First-principles data

Sc-doped tetragonal (P42/nmc) HfO2 with Sc on 12.5% of cation sites and compensating vacancies on 3.12% of O sites, Hf28Sc4O62 SQS supercell, one configuration, matched to the polar phase's (001) plane at -2% biaxial strain, own lowest-energy orientation by HSE06 on r²SCAN+rVV10 geometries (remark: not checked against measurements; the tetragonal cell is distorted, and is tetragonal only on average) -> calculated bandgap (counting any defect levels) 5.97 eV
h-BN-like AlN with 16.7% Sc substitution on the cation sublattice, layers constrained to be planar, epitaxially strained to the (0001) plane of the wurtzite phase at +1% biaxial strain, single Al40Sc8N48 SQS by HSE06 on r²SCAN+rVV10 geometries (remark: this method missed its lab check) -> calculated bandgap (counting any defect levels) 3.21 eV
anti-aligned HfS2-on-ZrS2 bilayer in the AbC AcB registry, atomic planes listed from the bottom, A/B/C for anions, layers strained to share one in-plane unit cell by r²SCAN+rVV10 (remark: not checked against measurements) -> calculated bandgap 1.44 eV
wurtzite GaN with B on 4.17% of the cation sites, stress-free, one quasi-random Ga46B2N48 cell by HSE06 on r²SCAN+rVV10 geometries (remark: this method missed its lab check) -> calculated bandgap (counting any defect levels) 3.37 eV
wurtzite Al0.67Sc0.33N with B on 8.33% of the cation sites, stress-free, one quasi-random Al28Sc16B4N48 cell by HSE06 hybrid DFT (remark: this method missed its lab check) -> calculated bandgap (counting any defect levels) 3.64 eV
Pca2₁ HfO2, (101) film at +1% in-plane biaxial strain, single-domain switching via the tetragonal structure by HSE06 on r²SCAN+rVV10 geometries -> calculated bandgap (at the transition state) 6.41 eV
polar orthorhombic HfO2 (space group 29) with cation-site Cr at 18.8% and compensating O vacancies on 4.69% of the O sublattice, zero pressure, one Hf26Cr6O61 SQS by HSE06 hybrid DFT (remark: not checked against measurements) -> calculated bandgap (counting any defect levels) 3.90 eV
rutile-type TiO2, (100) film strained 25% of the way to the lattice of RhO2, space group Pnnm by HSE06 on r²SCAN+rVV10 geometries (remark: not checked against measurements) -> calculated bandgap 3.39 eV